| compound | space group | functional | result |
|---|---|---|---|
| Sc4Ni2PdIn | No. 166 | r²SCAN | R(450 nm) 42 %; R(550 nm) 42 %; R(633 nm) 40 %; R(650 nm) 40 % |
| calcium hexafluorotitanate | No. 148 | r²SCAN | Ti quadrupolar coupling constant CQ (absolute value) 0.592 MHz; highest Ti NQR frequency 0.127 MHz; main component Vzz of the EFG tensor at F 5.92 ×10²¹ V/m²; fluorine electric field gradient (EFG) asymmetry parameter 0.06 |